Cu2TiAl in Fm-3m / HSE06 hybrid DFT (remark: not checked against measurements) / ρ₀ × λ, isotropic constant electron mean free path: 11.5 ×10⁻¹⁶ Ω m²
Tl9Pd13 in P-3m1, No. 164, geometry optimized at the r²SCAN level / HSE06 hybrid DFT / ρ₀λ product along a (constant mean free path approximation): 26.8 ×10⁻¹⁶ Ω m² / (ρ₀λ)_c, constant mean free path: 24.9 ×10⁻¹⁶ Ω m² / resistivity × mean free path (constant MFP, based on direction-averaged conductivity): 26.1 ×10⁻¹⁶ Ω m²
OsTiP in P-62m, No. 189, geometry optimized at the r²SCAN level / r²SCAN + spin-orbit coupling / ρ₀λ product along a (constant mean free path approximation): 32.3 ×10⁻¹⁶ Ω m² / (ρ₀λ)_c, constant mean free path: 9.22 ×10⁻¹⁶ Ω m² / resistivity × mean free path (constant MFP, based on direction-averaged conductivity): 17.6 ×10⁻¹⁶ Ω m²
CsCl-type RhHf, geometry optimized at the r²SCAN level / LAK (remark: the lattice has imaginary phonons at 295 K in one or more functionals) / ρ₀ × λ, isotropic constant electron mean free path: 6.24 ×10⁻¹⁶ Ω m²
LaPt in Cmcm / RPBE (remark: not checked against measurements) / ρ₀λ product along a (constant mean free path approximation): 12.1 ×10⁻¹⁶ Ω m² / b-axis ρ₀λ figure of merit in the constant-mean-free-path approximation: 17.0 ×10⁻¹⁶ Ω m² / (ρ₀λ)_c, constant mean free path: 8.96 ×10⁻¹⁶ Ω m² / (ρ₀λ)_avg, average over transport directions, constant mean free path: 11.8 ×10⁻¹⁶ Ω m²
InPd2Y in Fm-3m, No. 225, geometry optimized at the r²SCAN level / r²SCAN + spin-orbit coupling (remark: the lattice has imaginary phonons at 295 K in one or more functionals) / ρ₀ × λ, isotropic constant electron mean free path: 10.6 ×10⁻¹⁶ Ω m²
Ni3Sn-type Al3La, geometry optimized at the r²SCAN level / GGA-PBEsol / ρ₀λ product along a (constant mean free path approximation): 38.5 ×10⁻¹⁶ Ω m² / (ρ₀λ)_c, constant mean free path: 12.9 ×10⁻¹⁶ Ω m² / resistivity × mean free path (constant MFP, based on direction-averaged conductivity): 23.2 ×10⁻¹⁶ Ω m²
NiAs-type CuSn in P63/mmc, r2SCAN structure / r2SCAN meta-GGA / ρ₀λ product along a (constant mean free path approximation): 8.75 ×10⁻¹⁶ Ω m² / (ρ₀λ)_c, constant mean free path: 10.2 ×10⁻¹⁶ Ω m² / resistivity × mean free path (constant MFP, based on direction-averaged conductivity): 9.19 ×10⁻¹⁶ Ω m²
Ni2YGe2 in I4/mmm, No. 139 / RPBE (remark: not checked against measurements) / ρ₀λ product along a (constant mean free path approximation): 12.8 ×10⁻¹⁶ Ω m² / (ρ₀λ)_c, constant mean free path: 9.39 ×10⁻¹⁶ Ω m² / (ρ₀λ)_avg, average over transport directions, constant mean free path: 11.4 ×10⁻¹⁶ Ω m²
In2RhLa in Cmcm, No. 63, r2SCAN-relaxed structure, a < c < b / GGA-PBEsol / ρ₀λ product along a (constant mean free path approximation): 21.0 ×10⁻¹⁶ Ω m² / b-axis ρ₀λ figure of merit in the constant-mean-free-path approximation: 20.4 ×10⁻¹⁶ Ω m² / (ρ₀λ)_c, constant mean free path: 17.1 ×10⁻¹⁶ Ω m² / resistivity × mean free path (constant MFP, based on direction-averaged conductivity): 19.3 ×10⁻¹⁶ Ω m²
NbSe3 in P21/m, r2SCAN structure, axes b < a < c / HSE06 hybrid DFT (remark: without dispersion, so weakly bound layers or chains may lie too far apart) / resistivity × mean free path (constant MFP, based on direction-averaged conductivity): 71.8 ×10⁻¹⁶ Ω m²
AuY in Cmcm, No. 63, r2SCAN-relaxed structure, a < c < b / HSE06 hybrid DFT / ρ₀λ product along a (constant mean free path approximation): 13.9 ×10⁻¹⁶ Ω m² / b-axis ρ₀λ figure of merit in the constant-mean-free-path approximation: 18.3 ×10⁻¹⁶ Ω m² / (ρ₀λ)_c, constant mean free path: 15.0 ×10⁻¹⁶ Ω m² / resistivity × mean free path (constant MFP, based on direction-averaged conductivity): 15.5 ×10⁻¹⁶ Ω m²
AuHf in P4/nmm, No. 129, geometry optimized at the r²SCAN level / HSE06 hybrid DFT / ρ₀λ product along a (constant mean free path approximation): 12.1 ×10⁻¹⁶ Ω m² / (ρ₀λ)_c, constant mean free path: 26.0 ×10⁻¹⁶ Ω m² / resistivity × mean free path (constant MFP, based on direction-averaged conductivity): 14.8 ×10⁻¹⁶ Ω m²
Heusler LiAg2In in Fm-3m / HSE06 hybrid DFT (remark: not checked against measurements) / ρ₀ × λ, isotropic constant electron mean free path: 9.48 ×10⁻¹⁶ Ω m²
Pb5Rh4 in Fmmm, No. 69, r2SCAN-relaxed structure, a < b < c / LAK / ρ₀λ product along a (constant mean free path approximation): 34.2 ×10⁻¹⁶ Ω m² / b-axis ρ₀λ figure of merit in the constant-mean-free-path approximation: 35.5 ×10⁻¹⁶ Ω m² / (ρ₀λ)_c, constant mean free path: 18.2 ×10⁻¹⁶ Ω m² / resistivity × mean free path (constant MFP, based on direction-averaged conductivity): 26.7 ×10⁻¹⁶ Ω m²
Pt3Sb2 in Ibam, No. 72, DFT-r2SCAN optimised structure, c0 < a0 < b0 / r2SCAN meta-GGA / ρ₀λ product along a (constant mean free path approximation): 27.7 ×10⁻¹⁶ Ω m² / b-axis ρ₀λ figure of merit in the constant-mean-free-path approximation: 21.5 ×10⁻¹⁶ Ω m² / (ρ₀λ)_c, constant mean free path: 21.6 ×10⁻¹⁶ Ω m² / resistivity × mean free path (constant MFP, based on direction-averaged conductivity): 23.3 ×10⁻¹⁶ Ω m²